Computed values

Calculations on Ir₄Cu₃ [R3] with DFT-PBEsol yield a calculated band gap of 0.00 eV.